Computed values

Q: What does DFT (r2SCAN) give for gamma′-Co$_4$N (on the lattice of Mn4N)?
A: The net spin moment is 1.3 Bohr magnetons per atom.

Q: What does DFT (LDA) give for Fe3CoPt3Ni5 (space group Pmm2)?
A: The net spin moment is 1.2 Bohr magnetons per atom.

In experiments on unstrained MnNi3 (Cu3Au type, Pm-3m), the saturation moment per atom is 1.1 μB (0 K, ordered state).
Task: estimate the DFT-PBE result for the Mn-Ni compound MnNi$_3$ (space group P4/mmm) (+0.8% uniaxial strain along [001]).
Answer: net spin moment 0.0 Bohr magnetons per atom

Q: What does DFT-PBE give for Ni$_4$SiPd$_3$ (space group Pm)?
A: The net spin moment is 0.1 Bohr magnetons per atom.

Task: estimate the RPBE result for Sr2RuSnO6 (space group Fm-3m).
Answer: net spin moment 0.2 Bohr magnetons per atom

Q: What does DFT (r2SCAN) give for the magnesium cadmium manganese sulfide MgCd$_2$MnS$_4$ (space group Pm) (+5.4% shear strain between [100] and [001])?
A: The net spin moment is 0.6 Bohr magnetons per atom.

Task: estimate the DFT-PBE result for the Tb-Al compound Tb$_3$Al (space group Pm$\bar{3}$m) (+2% uniaxial strain along [111]).
Answer: net spin moment 4.5 Bohr magnetons per atom

Task: estimate the DFT (LDA) result for the bismuth vanadium selenide BiVSe$_4$ (space group P$\bar{6}$m2).
Answer: net spin moment 0.1 Bohr magnetons per atom